First-principles data

A $\mathrm{Tl_{Hg}}$ center in trigonal HgZn$_{2}$S$_{2}$Se in P3m1 (1 of 4 replaced) was studied in r2SCAN (remark: doubtful: the moment doesn't fit the electron count, so bands are partly filled on this k-mesh), where its cell spin magnetic moment equals 0.778 μB and its largest local magnetic moment (spin contribution) equals 0.157 μB.
A $\mathrm{Y_{Ca}}$ center in brownmillerite-type Ca$_{2}$Al$_{2}$O$_{5}$ (1 of 8 replaced) was studied in PBEsol, where its cell spin magnetic moment equals 1 μB.
A $\mathrm{V_{Mn}}$[0] center in orthorhombic SrCaMnSe$_{3}$ in Cmcm (36 atoms per supercell) was studied in r2SCAN (remark: not the ground state), where its cell spin magnetic moment equals 23 μB and its largest local magnetic moment (spin contribution) equals 4.263 μB.
Ru substituting for Al (site 1 of 4) in kyanite (Al2SiO5) in P-1 (1 in 8) was studied in vdW-DF2, where its cell spin magnetic moment equals 1 μB and its largest local magnetic moment (spin contribution) equals 0.805 μB.
A neutral H interstitial in MgCdSSe in P3m1 (48-atom cell) was studied in DD-r²SCANH (remark: doubtful), where its cell spin magnetic moment equals 0.500 μB and its largest local magnetic moment (spin contribution) equals 0.080 μB.
Within r2SCAN, a $\mathrm{Ag_{Pb}}$ center (8-fold site) in orthorhombic PbZrO$_{3}$ in Pbam (1 of 8 replaced) is found to have a cell spin magnetic moment of 1 μB and a largest local magnetic moment (spin contribution) of 0.168 μB.
Within MVS, a $\mathrm{Mn_{Ni}}$ center (site 1 of 2) in alpha-NiMoO$_{4}$ (1 of 4 replaced) is found to have a cell spin magnetic moment of 11 μB and a largest local magnetic moment (spin contribution) of 4.368 μB.
A $\mathrm{Se_{Br}}$ center in orthorhombic NaCaClBr$_{2}$ in Cmcm (1 of 12 replaced) was studied in HLE17, where its cell spin magnetic moment equals 1 μB and its largest local magnetic moment (spin contribution) equals 0.567 μB.
A $\mathrm{Ta_{Ge}}$ center in rutile GeO$_{2}$ (1 of 8 replaced) was studied in LDA (remark: doubtful: the moment doesn't fit the electron count, so bands are partly filled on this k-mesh), where its cell spin magnetic moment equals 0.633 μB and its largest local magnetic moment (spin contribution) equals 0.395 μB.
A neutral Ni-on-Ag antisite in CoNi2AgAl4 in P4/mmm (32-atom cell) was studied in PBEsol (remark: doubtful), where its cell spin magnetic moment equals 1.754 μB.
Within r²SCAN+rVV10, a $\mathrm{Cl_{O}}$ center (site 1 of 7) in alpha-Na$_{2}$Cr$_{2}$O$_{7}$ in P$\bar{1}$ (1 of 28 replaced) is found to have a cell spin magnetic moment of 1 μB and a largest local magnetic moment (spin contribution) of 0.762 μB.
Within HSE06, Ge substituting for Nb in KNbO3 in Amm2 (1 in 8) (remark: doubtful) is found to have a cell spin magnetic moment of 1 μB.
Within r2SCAN, a $\mathrm{Pd_{Al}}$ center in AlN (1 of 36 replaced) is found to have a cell spin magnetic moment of 3 μB and a largest local magnetic moment (spin contribution) of 1.180 μB.
A $\mathrm{Bi_{Cd}}$ center (next to 1 Se and 3 Te) in trigonal Cd$_{2}$SeTe in P3m1 (1 of 16 replaced) was studied in BLYP (remark: doubtful: the moment doesn't fit the electron count, so bands are partly filled on this k-mesh), where its cell spin magnetic moment equals 0.662 μB and its largest local magnetic moment (spin contribution) equals 0.326 μB.
A $\mathrm{W_{Ge}}$ center (site 1 of 2) in Ge-III (1 of 48 replaced) was studied in LDA (remark: doubtful: the moment doesn't fit the electron count, so bands are partly filled on this k-mesh), where its cell spin magnetic moment equals 1.086 μB and its largest local magnetic moment (spin contribution) equals 0.747 μB.
A $\mathrm{Ru_{Cu}}$ center in orthorhombic CuC$_{2}$N$_{3}$ in Cmcm (1 of 6 replaced) was studied in SCAN+rVV10, where its cell spin magnetic moment equals 3 μB and its largest local magnetic moment (spin contribution) equals 2.361 μB.
A $\mathrm{Mg_{Sc}}$ center in cubic ScRh$_{3}$C in Pm$\bar{3}$m (1 of 8 replaced) was studied in r2SCAN (remark: doubtful: the moment doesn't fit the electron count, so bands are partly filled on this k-mesh), where its cell spin magnetic moment equals 0.850 μB and its largest local magnetic moment (spin contribution) equals 0.042 μB.
A $\mathrm{Te_{I}}$ center (next to 1 Li and 2 Sc) in monoclinic LiScI$_{4}$ in C2/m (1 of 24 replaced) was studied in PBEsol+SOC, where its cell spin magnetic moment equals 0.940 μB, its largest local magnetic moment (spin contribution) equals 0.308 μB and its largest single-atom μ$_{orb}$ (magnitude) equals 0.089 μB.
Within HSE06, a $\mathrm{V_{P}}$[0] center in hexagonal Li$_{2}$Ba$_{2}$PSb in P$\bar{6}$m2 (24 atoms per supercell) (remark: doubtful) is found to have a cell spin magnetic moment of 0.500 μB and a largest local magnetic moment (spin contribution) of 0.006 μB.
Within HLE16, a neutral P vacancy (site 6 of 7) in Ga8P7As in P3m1 (48-atom cell) is found to have a cell spin magnetic moment of 1.001 μB and a largest local magnetic moment (spin contribution) of 0.176 μB.
An As dopant on a S site (As_{S}) in Hg3SSeTe in Imm2, #44 (1 out of 5) was studied in vdW-DF-C09 (remark: doubtful), where its cell spin magnetic moment equals 0.472 μB and its largest local magnetic moment (spin contribution) equals 0.121 μB.
Within r2SCAN, a $\mathrm{H_{i}}$[0] center in trigonal Ga$_{6}$PAs$_{2}$Sb$_{3}$ in P3m1 (36 atoms per supercell) (remark: doubtful) is found to have a cell spin magnetic moment of 0.493 μB and a largest local magnetic moment (spin contribution) of 0.030 μB.
A $\mathrm{Ni_{Ge}}$ center in beta-Ge$_{3}$N$_{4}$ in P6$_{3}$/m (1 of 18 replaced) was studied in vdW-DF-cx (remark: doubtful: the moment doesn't fit the electron count, so bands are partly filled on this k-mesh), where its cell spin magnetic moment equals 3.694 μB and its largest local magnetic moment (spin contribution) equals 1.690 μB.
Within PBEsol, a $\mathrm{V_{Na}}$[0] center in rhombohedral NaCeSe$_{2}$ in R$\bar{3}$m (28 atoms per supercell) is found to have a cell spin magnetic moment of 6 μB and a largest local magnetic moment (spin contribution) of 0.863 μB.